Calculations on β-BiFeO₃ with r2SCAN+rVV10 (remark: not the ground state) yield a formation energy of -1.47 eV per atom.